BCuSe₂ (Cm, no. 8), at 5 GPa / PBE+D3 / density of states within about 0.2 eV of the Fermi level 0.376 states/eV per atom / mean Fermi velocity 4.029 10⁵ m/s